First-principles data

| Crystal | Case | Theory | Result |
|---|---|---|---|
| GaN(10-10) surface without adsorbates | reaction PH3(g) → PH2* + H* (dissociative adsorption; PH2 goes to the Ga atom and H to the N atom) at two top atoms that face each other across a trough (bare Ga and bare N), surface supercell of 1.32 nm² | r²SCAN+rVV10 | ZPE correction to the activation barrier, relative to the adsorbed state -0.09 eV; zero-point vibrational contribution to the energy of the activated complex, relative to the separated reactants 0.01 eV; ΔZPE_ads before reaction 0.09 eV; zero-point vibrational contribution to the energy of reaction, with the separated reactants as the zero of energy and the product as the final state 0.13 eV |
| α-cristobalite SiO2(101) with 4.9 single Si-OH groups per nm² | reaction O-Ni(C5H5)* + HCOOH → O-Ni(O2CH)* + CpH (co-reactant's ligand exchange; following O-H* + NiCp2 → O-Ni(C5H5)* + CpH; the grafted Ni is bonded to one O of the surface), surface supercell of 1.63 nm² | r²SCAN+rVV10 | ZPE correction to the activation barrier, relative to the adsorbed state -0.14 eV; zero-point vibrational contribution to the energy of the activated complex, relative to the separated reactants -0.09 eV; ΔZPE_ads before reaction 0.05 eV; ZPE(separated products) − ZPE(separated reactants) -0.03 eV |